Calculated properties

We ran DFT-HSE06 on Zn₆SeSTe₄ (space group I222, #23) (-2.4% biaxial strain in the (010) plane) (remark: without LO-TO splitting) and found that its highest optical phonon frequency at Γ is 275 cm-1. When Nb₃In (space group P4/mmm, #123) is calculated with MS-B86bl, the formation enthalpy is -0.1 eV atom⁻¹.